DFT results

ZrSi3C2Ge2 (Pm); PBE; DOS within ~0.2 eV of E<sub>F</sub> 0.124 states/eV per atom